Computed values

[r2SCAN] Hf7B6C3 (Cmmm, no. 65): L* = 75, a* (CIELAB colour) = 0.00, CIELAB b* (+ yellow, − blue) = 2, CIE 1976 a,b chroma = 2
[r²SCAN+rVV10] Rb2SCl4 (I4/mmm, no. 139): VB1–VB2 splitting = 0.75 eV
[HSE06] La3Si2O8Cl (C2/c, no. 15): calculated energy gap = 6.92 eV
[r2SCAN] Ca2Pd6As3 (P-62m, no. 189): minimum Pd–As interatomic distance = 2.46 Å, minimum Ca–Pd interatomic distance = 2.99 Å
[r2SCAN] CaZn3F8 (Cm, no. 8): elastic constant C46 = 1.1 GPa
[r2SCAN] high-temperature cubic Ni3Sn: ε_2^inter(3 eV) = 6.1, ε_2^inter(5 eV) = 7.8
[r²SCAN+rVV10] Ba4AlSb4 (P42/nmc, no. 137), antimony-121 Mössbauer spectra: isomeric shift of Sb referred to InSb = 0.72 mm/s, e²qQ for Sb = -6.45 mm/s, V_zz at the Sb nucleus = 14.7 ×10²¹ V/m², Sb-site field-gradient asymmetry parameter = 0.41
[r2SCAN] MnV3Se6 (R3): Mn 3d partial density of states at the Fermi level per eV per Mn atom = 0.031, V 3d partial density of states at the Fermi level per eV per V atom = 0.37, Se 4p partial density of states at the Fermi level per eV per Se atom = 0.077